S4SeZn5 [P3m1, No. 156] by DFT-HSE06 -> calculated least direct gap 2.79 eV
CoCu8 [I4/mmm, No. 139] by PBEsol+DMFT at 600 K with a fixed double counting, paramagnetic -> paramagnet's gap by DMFT 0.0 eV, mass enhancement by DMFT 2.62, electronic heat capacity coefficient γ by DMFT, per formula unit 38.5 mJ/(mol K²), largest instantaneous local moment along one axis by DMFT 1.64 μB, paramagnet's largest lasting local moment along one axis by DMFT 1.15 μB
CaHfS3 [Pnma] by DFT-HSE06 -> calculated least direct gap 2.34 eV
CaLa3H8 [Pm-3m] by DFT-HSE06 -> calculated band gap 0.00 eV